r2SCAN predicts that spinel magnesium thioaluminate (100) (remark: may be polar) has a specific surface energy of 0.86 J/m2.